According to ωB97X-D3(BJ), the reactant complex of the gas-phase reaction HfCp2Cl2 + cyclo[OSiH2OSiH2] → Hf(OSiH2OSiH2(cyclo[CHCHCHCHCH]))CpCl2 (singlet; second reactant: a molecular model of a siloxane ring of two Si; surface modeled: silica) has a r(Hf–C) of the scissile bond of 2.49 Å, a Mayer bond order of the reaction's scissile Hf–C bond of 1.89, a r(Si–O) of the scissile bond of 1.72 Å, a Mayer bond order of the reaction's scissile Si–O bond of 0.82, a Hf–O distance (bond formed in the reaction) of 2.18 Å and a hafnium-oxygen bond order from Mayer analysis for the bond that the reaction forms of 0.39.